Relaxed structures from a DFT study of the C vacancy at the Lomer edge dislocation in C (Fd-3m)

They can include metastable forms and reference structures, such as a clean host or a free molecule. Learned potentials proposed many of the starting structures, and made any amorphous part.

The defect in the dipole's cell (C559, charge +1, net moment 1 μB), relaxed in r2SCAN:
559
Lattice="12.608 -12.6352 -1.2587 12.6073 12.6352 1.2585 0 0 10.0687" pbc="T T T"
C 12.572 -11.277 0
C 13.96 -10.38 -0.001
C 11.427 -10.338 -0.001
C 12.897 -7.669 -0.001
C 15.439 -7.691 -0.001
C 7.957 -7.569 -0.001
C 10.42 -7.635 0
C 11.677 -6.761 0
C 14.183 -6.774 0
C 16.75 -6.786 0
C 6.717 -6.72 0
C 9.211 -6.742 0
C 5.481 -4.22 0
C 7.963 -4.223 0
C 10.399 -4.13 0
C 12.868 -4.07 0
C 15.414 -4.037 0
C 18.019 -3.979 -0.001
C 20.643 -3.977 -0.001
C 6.723 -3.424 0
C 4.308 -3.295 0
C 9.137 -3.298 0
C 11.562 -3.189 0
C 14.07 -3.149 0
C 16.656 -3.096 -0.001
C 22.007 -3.093 -0.001
C 19.33 -3.008 -0.002
C 5.922 -0.84 0
C 7.526 -0.841 0
C 0.968 -0.471 0.001
C 3.487 -0.542 0
C 9.963 -0.543 0
C 12.486 -0.471 0.002
C 15.032 -0.418 0.006
C 23.643 -0.425 0.001
C 17.618 -0.306 0.002
C 21.046 -0.319 -0.002
C 12.446 -12.161 1.257
C 14.05 -9.487 1.257
C 11.535 -9.448 1.256
C 12.852 -8.566 1.256
C 15.404 -8.603 1.258
C 10.375 -8.509 1.252
C 6.72 -5.887 1.26
C 9.216 -5.892 1.257
C 11.681 -5.876 1.257
C 14.186 -5.866 1.258
C 16.751 -5.858 1.258
C 19.33 -5.853 1.258
C 5.468 -5.054 1.259
C 7.974 -5.058 1.258
C 10.432 -5.001 1.257
C 12.906 -4.969 1.258
C 15.445 -4.95 1.258
C 18.035 -4.912 1.258
C 6.724 -2.616 1.258
C 4.375 -2.429 1.258
C 9.073 -2.432 1.258
C 11.477 -2.296 1.258
C 13.991 -2.253 1.258
C 16.597 -2.186 1.258
C 22.073 -2.19 1.258
C 19.334 -2.08 1.258
C 5.637 -1.666 1.258
C 7.811 -1.667 1.258
C 3.309 -1.428 1.258
C 10.14 -1.43 1.258
C 12.62 -1.36 1.258
C 15.161 -1.309 1.258
C 23.509 -1.312 1.258
C 17.81 -1.198 1.258
C 20.878 -1.197 1.258
C 5.16 1.191 1.258
C 8.29 1.19 1.258
C 2.517 1.311 1.258
C 10.938 1.31 1.258
C 13.51 1.359 1.258
C 16.11 1.428 1.258
C 22.66 1.424 1.258
C 20.212 1.648 1.258
C 6.723 2.077 1.258
C 3.967 2.186 1.258
C 9.482 2.187 1.258
C 12.101 2.259 1.258
C 14.653 2.313 1.258
C 21.568 2.425 1.258
C 17.173 2.513 1.258
C 19.087 2.622 1.258
C 5.425 4.902 1.258
C 8.02 4.902 1.258
C 10.613 4.945 1.258
C 13.153 4.97 1.258
C 15.624 5.012 1.258
C 18.072 5.091 1.258
C 6.722 5.843 1.258
C 9.302 5.85 1.258
C 11.867 5.864 1.258
C 14.37 5.882 1.258
C 16.827 5.912 1.258
C 15.651 8.512 1.258
C 10.639 8.6 1.258
C 13.184 8.568 1.258
C 11.984 9.487 1.258
C 14.49 9.451 1.258
C 12.592 -11.274 2.515
C 13.968 -10.381 2.516
C 11.454 -10.338 2.515
C 12.898 -7.669 2.515
C 15.439 -7.691 2.516
C 7.959 -7.569 2.513
C 10.421 -7.635 2.513
C 11.677 -6.761 2.514
C 14.184 -6.774 2.516
C 16.75 -6.786 2.516
C 6.72 -6.72 2.521
C 9.212 -6.742 2.513
C 5.481 -4.22 2.518
C 7.964 -4.223 2.517
C 10.399 -4.13 2.516
C 12.868 -4.071 2.516
C 15.414 -4.037 2.515
C 18.019 -3.979 2.517
C 20.643 -3.977 2.517
C 6.723 -3.424 2.517
C 4.308 -3.295 2.517
C 9.137 -3.298 2.516
C 11.562 -3.189 2.516
C 14.07 -3.149 2.516
C 16.656 -3.096 2.516
C 22.007 -3.093 2.517
C 19.33 -3.008 2.518
C 5.922 -0.84 2.517
C 7.527 -0.841 2.516
C 0.968 -0.471 2.516
C 3.487 -0.542 2.516
C 9.963 -0.543 2.516
C 12.486 -0.471 2.514
C 15.032 -0.419 2.51
C 23.643 -0.425 2.515
C 17.617 -0.305 2.513
C 21.046 -0.319 2.518
C 4.995 0.316 2.517
C 8.454 0.315 2.516
C 2.381 0.428 2.516
C 11.07 0.427 2.516
C 13.62 0.475 2.514
C 16.161 0.545 2.515
C 22.527 0.54 2.516
C 20.079 0.812 2.545
C 6.723 2.998 2.516
C 4.034 3.089 2.516
C 9.412 3.088 2.516
C 12.005 3.149 2.516
C 14.52 3.193 2.514
C 16.949 3.327 2.519
C 21.702 3.296 2.51
C 19.275 3.433 2.514
C 5.407 3.969 2.517
C 8.038 3.97 2.516
C 10.649 4.033 2.516
C 13.199 4.073 2.515
C 15.667 4.141 2.515
C 20.539 4.223 2.507
C 18.082 4.274 2.54
C 9.301 6.779 2.517
C 11.865 6.772 2.517
C 14.368 6.765 2.517
C 16.827 6.755 2.519
C 15.615 7.643 2.517
C 8.017 7.725 2.517
C 10.606 7.687 2.517
C 13.144 7.671 2.517
C 14.578 10.342 2.517
C 12.066 10.382 2.517
C 13.438 11.277 2.517
C 18.605 0.698 2.75
C 12.456 -12.16 3.775
C 14.056 -9.486 3.774
C 11.548 -9.444 3.774
C 12.858 -8.565 3.774
C 15.406 -8.603 3.775
C 10.39 -8.501 3.773
C 6.722 -5.887 3.777
C 9.217 -5.892 3.774
C 11.681 -5.876 3.774
C 14.186 -5.866 3.774
C 16.751 -5.859 3.775
C 19.331 -5.854 3.775
C 5.468 -5.055 3.777
C 7.975 -5.058 3.776
C 10.433 -5.001 3.774
C 12.906 -4.969 3.774
C 15.445 -4.951 3.774
C 18.035 -4.913 3.775
C 6.724 -2.616 3.775
C 4.375 -2.429 3.775
C 9.072 -2.432 3.775
C 11.475 -2.296 3.774
C 13.988 -2.252 3.773
C 16.585 -2.194 3.776
C 22.074 -2.189 3.777
C 19.327 -2.087 3.781
C 5.637 -1.666 3.775
C 7.811 -1.667 3.775
C 3.31 -1.428 3.775
C 10.138 -1.43 3.774
C 12.617 -1.359 3.773
C 15.156 -1.308 3.773
C 23.511 -1.31 3.775
C 17.788 -1.22 3.8
C 20.881 -1.194 3.779
C 5.162 1.191 3.775
C 8.286 1.191 3.775
C 2.523 1.311 3.775
C 10.925 1.31 3.774
C 13.464 1.361 3.773
C 15.939 1.434 3.772
C 22.723 1.433 3.773
C 18.245 1.673 3.786
C 20.407 1.682 3.781
C 6.723 2.076 3.775
C 3.969 2.186 3.775
C 9.478 2.186 3.775
C 12.086 2.255 3.774
C 14.599 2.299 3.772
C 16.992 2.44 3.775
C 21.662 2.438 3.772
C 19.32 2.628 3.78
C 5.425 4.902 3.775
C 8.02 4.902 3.775
C 10.613 4.945 3.775
C 13.152 4.969 3.774
C 15.624 5.011 3.776
C 18.074 5.093 3.787
C 6.722 5.843 3.775
C 9.302 5.85 3.775
C 11.866 5.863 3.775
C 14.37 5.881 3.775
C 16.827 5.912 3.781
C 15.651 8.512 3.776
C 10.639 8.6 3.775
C 13.184 8.568 3.775
C 11.984 9.487 3.775
C 14.49 9.451 3.775
C 12.598 -11.273 5.034
C 13.971 -10.38 5.034
C 11.461 -10.336 5.034
C 12.901 -7.668 5.034
C 15.44 -7.691 5.034
C 7.97 -7.563 5.034
C 10.428 -7.631 5.034
C 11.681 -6.759 5.034
C 14.185 -6.774 5.034
C 16.75 -6.787 5.034
C 6.721 -6.725 5.034
C 9.218 -6.738 5.034
C 5.481 -4.219 5.034
C 7.965 -4.222 5.034
C 10.399 -4.13 5.033
C 12.867 -4.071 5.033
C 15.411 -4.039 5.034
C 18.018 -3.981 5.035
C 20.643 -3.979 5.034
C 6.723 -3.424 5.034
C 4.308 -3.294 5.034
C 9.137 -3.297 5.034
C 11.562 -3.189 5.033
C 14.068 -3.15 5.033
C 16.651 -3.1 5.036
C 22.008 -3.093 5.034
C 19.33 -3.011 5.036
C 5.923 -0.84 5.034
C 7.525 -0.841 5.034
C 0.973 -0.471 5.034
C 3.489 -0.541 5.034
C 9.958 -0.543 5.033
C 12.474 -0.473 5.033
C 15.009 -0.426 5.033
C 23.654 -0.424 5.033
C 17.612 -0.32 5.041
C 21.052 -0.313 5.036
C 4.996 0.316 5.034
C 8.452 0.315 5.034
C 2.385 0.428 5.034
C 11.063 0.427 5.033
C 13.599 0.474 5.033
C 16.111 0.546 5.034
C 22.551 0.547 5.034
C 20.131 0.849 5.044
C 6.723 2.997 5.034
C 4.036 3.089 5.034
C 9.41 3.088 5.034
C 11.997 3.149 5.033
C 14.503 3.193 5.032
C 16.922 3.311 5.034
C 21.734 3.308 5.032
C 19.324 3.44 5.035
C 5.408 3.969 5.034
C 8.037 3.969 5.034
C 10.646 4.033 5.033
C 13.193 4.072 5.033
C 15.658 4.138 5.033
C 18.087 4.243 5.036
C 20.564 4.236 5.033
C 9.301 6.778 5.034
C 11.865 6.772 5.034
C 14.367 6.765 5.034
C 16.826 6.755 5.036
C 15.614 7.643 5.035
C 8.017 7.724 5.034
C 10.607 7.687 5.034
C 13.143 7.67 5.034
C 14.579 10.343 5.033
C 12.067 10.383 5.033
C 13.439 11.278 5.033
C 18.544 0.831 5.063
C 12.456 -12.16 6.293
C 14.056 -9.486 6.293
C 11.548 -9.444 6.294
C 12.858 -8.565 6.293
C 15.406 -8.603 6.293
C 10.39 -8.501 6.294
C 6.722 -5.887 6.29
C 9.218 -5.892 6.294
C 11.681 -5.876 6.293
C 14.185 -5.867 6.293
C 16.75 -5.859 6.292
C 19.33 -5.854 6.292
C 5.468 -5.054 6.291
C 7.975 -5.057 6.292
C 10.433 -5.001 6.294
C 12.907 -4.968 6.293
C 15.444 -4.952 6.292
C 18.034 -4.915 6.292
C 6.723 -2.616 6.292
C 4.375 -2.429 6.292
C 9.071 -2.432 6.292
C 11.473 -2.296 6.292
C 13.984 -2.255 6.292
C 16.583 -2.194 6.292
C 22.075 -2.188 6.292
C 19.331 -2.085 6.292
C 5.637 -1.667 6.292
C 7.81 -1.668 6.292
C 3.311 -1.428 6.293
C 10.136 -1.43 6.292
C 12.612 -1.36 6.292
C 15.147 -1.312 6.292
C 23.514 -1.309 6.292
C 17.778 -1.205 6.292
C 20.884 -1.192 6.292
C 5.163 1.191 6.292
C 8.285 1.191 6.292
C 2.525 1.312 6.293
C 10.921 1.31 6.292
C 13.456 1.361 6.292
C 15.928 1.436 6.292
C 22.732 1.436 6.292
C 18.245 1.683 6.292
C 20.416 1.682 6.292
C 6.723 2.075 6.292
C 3.97 2.186 6.292
C 9.476 2.186 6.292
C 12.082 2.255 6.292
C 14.591 2.3 6.292
C 16.986 2.442 6.292
C 21.672 2.443 6.292
C 19.329 2.631 6.292
C 5.425 4.901 6.292
C 8.02 4.901 6.292
C 10.612 4.945 6.292
C 13.15 4.969 6.292
C 15.62 5.009 6.292
C 18.075 5.078 6.292
C 6.722 5.842 6.292
C 9.302 5.85 6.292
C 11.866 5.863 6.292
C 14.368 5.88 6.292
C 16.828 5.905 6.292
C 15.65 8.513 6.292
C 10.639 8.6 6.293
C 13.184 8.568 6.292
C 11.984 9.488 6.292
C 14.49 9.451 6.292
C 6.72 -6.719 7.547
C 18.018 -3.981 7.55
C 16.651 -3.101 7.548
C 19.33 -3.011 7.549
C 17.612 -0.32 7.543
C 21.052 -0.313 7.549
C 18.544 0.831 7.522
C 20.131 0.849 7.541
C 19.324 3.44 7.55
C 18.087 4.243 7.549
C 16.826 6.755 7.548
C 15.614 7.643 7.549
C 12.592 -11.274 7.552
C 13.968 -10.381 7.552
C 11.454 -10.338 7.553
C 12.898 -7.669 7.552
C 15.439 -7.691 7.551
C 7.959 -7.569 7.554
C 10.421 -7.635 7.555
C 11.677 -6.761 7.554
C 14.184 -6.774 7.552
C 16.75 -6.787 7.551
C 9.212 -6.742 7.555
C 5.481 -4.22 7.55
C 7.964 -4.223 7.551
C 10.399 -4.13 7.552
C 12.867 -4.07 7.552
C 15.412 -4.039 7.551
C 20.643 -3.978 7.55
C 6.723 -3.424 7.551
C 4.309 -3.295 7.551
C 9.137 -3.298 7.551
C 11.562 -3.189 7.552
C 14.068 -3.149 7.552
C 22.008 -3.093 7.55
C 5.923 -0.84 7.551
C 7.525 -0.841 7.551
C 0.973 -0.471 7.552
C 3.489 -0.542 7.551
C 9.958 -0.543 7.552
C 12.474 -0.472 7.552
C 15.009 -0.426 7.552
C 23.654 -0.424 7.551
C 4.996 0.316 7.551
C 8.452 0.315 7.551
C 2.385 0.428 7.551
C 11.062 0.427 7.552
C 13.599 0.474 7.552
C 16.111 0.546 7.55
C 22.551 0.547 7.551
C 6.723 2.997 7.551
C 4.036 3.089 7.551
C 9.41 3.088 7.551
C 11.997 3.149 7.552
C 14.503 3.193 7.552
C 16.922 3.311 7.551
C 21.734 3.308 7.552
C 5.407 3.969 7.551
C 8.037 3.969 7.551
C 10.646 4.033 7.552
C 13.193 4.072 7.552
C 15.658 4.138 7.552
C 20.564 4.236 7.552
C 9.301 6.778 7.551
C 11.865 6.772 7.551
C 14.367 6.765 7.551
C 8.018 7.723 7.551
C 10.607 7.687 7.551
C 13.144 7.671 7.551
C 14.58 10.343 7.551
C 12.069 10.383 7.551
C 13.441 11.278 7.551
C 12.446 -12.162 8.81
C 14.05 -9.487 8.81
C 11.535 -9.448 8.812
C 12.851 -8.566 8.811
C 15.404 -8.603 8.81
C 10.375 -8.509 8.816
C 6.72 -5.887 8.808
C 9.216 -5.892 8.811
C 11.68 -5.876 8.811
C 14.186 -5.866 8.81
C 16.751 -5.858 8.81
C 19.33 -5.854 8.809
C 5.468 -5.054 8.809
C 7.974 -5.058 8.809
C 10.432 -5.001 8.81
C 12.906 -4.968 8.81
C 15.445 -4.951 8.81
C 18.035 -4.913 8.809
C 6.723 -2.616 8.81
C 4.375 -2.429 8.81
C 9.072 -2.432 8.81
C 11.475 -2.295 8.811
C 13.988 -2.252 8.812
C 16.585 -2.194 8.808
C 22.074 -2.189 8.808
C 19.327 -2.087 8.804
C 5.637 -1.667 8.81
C 7.811 -1.667 8.81
C 3.31 -1.428 8.81
C 10.138 -1.43 8.81
C 12.617 -1.359 8.811
C 15.156 -1.308 8.812
C 23.511 -1.309 8.81
C 17.787 -1.22 8.785
C 20.881 -1.194 8.806
C 5.162 1.191 8.81
C 8.286 1.19 8.81
C 2.523 1.311 8.81
C 10.925 1.31 8.811
C 13.464 1.361 8.812
C 15.94 1.434 8.813
C 22.723 1.433 8.812
C 18.246 1.673 8.798
C 20.407 1.682 8.804
C 6.723 2.075 8.81
C 3.969 2.186 8.81
C 9.478 2.186 8.81
C 12.086 2.255 8.811
C 14.599 2.299 8.813
C 16.992 2.44 8.81
C 21.662 2.438 8.813
C 19.32 2.628 8.805
C 5.425 4.901 8.81
C 8.02 4.901 8.81
C 10.613 4.945 8.81
C 13.152 4.969 8.81
C 15.624 5.011 8.808
C 18.074 5.093 8.798
C 6.722 5.842 8.81
C 9.302 5.85 8.81
C 11.867 5.863 8.81
C 14.37 5.881 8.81
C 16.827 5.912 8.804
C 15.651 8.512 8.809
C 10.639 8.6 8.809
C 13.184 8.568 8.81
C 11.984 9.488 8.81
C 14.49 9.451 8.809
C 18.605 0.698 9.835
C 20.08 0.812 10.041
C 18.082 4.274 10.045
C 4.995 0.316 10.068
C 8.454 0.315 10.069
C 2.381 0.428 10.069
C 11.07 0.427 10.069
C 13.62 0.475 10.07
C 16.162 0.545 10.07
C 22.527 0.54 10.068
C 6.723 2.997 10.068
C 4.034 3.089 10.068
C 9.412 3.088 10.069
C 12.005 3.149 10.069
C 14.52 3.193 10.07
C 16.949 3.327 10.065
C 21.702 3.296 10.075
C 19.275 3.433 10.071
C 5.407 3.969 10.068
C 8.038 3.969 10.069
C 10.649 4.033 10.069
C 13.199 4.073 10.07
C 15.667 4.141 10.07
C 20.539 4.222 10.078
C 9.301 6.779 10.068
C 11.865 6.772 10.068
C 14.368 6.765 10.068
C 16.827 6.755 10.066
C 15.615 7.643 10.067
C 8.017 7.724 10.068
C 10.607 7.687 10.068
C 13.144 7.671 10.068
C 14.579 10.343 10.069
C 12.067 10.383 10.069
C 13.439 11.278 10.069
